{"formula": "ordered PdSeTe₀.₅S₀.₅", "sg": "P2₁", "xc": "PET-OMAD-S (machine-learned potential)", "remark": "doubtful: the cell and its end members may not have kept one structure", "mixing enthalpy with respect to Pca21 PdSeS and Pca21 PdSeTe [meV atom⁻¹]": 33.59}
{"formula": "ordered PdSeTe₀.₇₅S₀.₂₅", "sg": "P1", "xc": "PBEsol", "remark": "doubtful: the cell and its end members may not have kept one structure", "mixing enthalpy with respect to Pca21 PdSeS and Pca21 PdSeTe [meV atom⁻¹]": 28.42}